First-principles data

| formula | space group | theory | remark | energy of mixing from SrHfPt2 and SrTiPt2 in the P4/mmm structure [meV/atom] |
|---|---|---|---|---|
| Pt6Ti2HfSr3 | #65 | AM05 | doubtful: it includes the strain energy of another functional's geometry | 4.526 |